Calculated properties

Formula & System & Method & Remark & Centroid of the second-lowest minority-spin W d band in the conduction band, measured from the valence band maximum [eV] & Bottom of the second-lowest minority-spin W d level in the conduction band above the valence band edge [eV] & Highest energy of the second-lowest minority-spin tungsten d level in the conduction band above the valence-band top [eV] & Fractional occupancy of the second-lowest W d-derived level in the conduction band, minority spin [%] & W projection of the second-lowest W d level in the minority-spin conduction band [%] \\
\hline
MgZnO$_2$, Pmc2₁ phase, with 6.25% of Zn replaced by W (1.3 × 10^21 cm^-3) & ordered alloy, periodic array of neutral dopants, at the undoped r2SCAN lattice, site symmetry 1, no spin-orbit coupling & TASK on r2SCAN geometries & not checked against measurements; another form is close in energy, and other methods may prefer it & 6.38 & 5.87 & 6.83 & 0.0 & 46 \\